DFT results

DFT (r2SCAN) run on HfPt5Zn4 intermetallic in P4/mmm finished: number of electrons in occupied 5d states per Hf atom = 3.0, Hf 5d-band center vs. E_F (occupied states) = -3.39 eV, number of electrons in occupied 5d states per Pt atom = 9.2, Pt 5d-band center vs. E_F (occupied states) = -3.66 eV, number of electrons in occupied 3d states per Zn atom = 10, Zn 3d-band center vs. E_F (occupied states) = -7.57 eV
r²SCAN+rVV10 run on C24H24CuN6O8S2 in P-1 finished: number of electrons in occupied 2p states per C atom = 2.8, normalized first moment of the occupied C 2p projected density of states about the VBM = -5.14 eV, number of electrons in occupied 2p states per O atom = 4.9, normalized first moment of the occupied O 2p projected density of states about the VBM = -4.39 eV, number of electrons in occupied 3p states per S atom = 1.4, normalized first moment of the occupied S 3p projected density of states about the VBM = -7.31 eV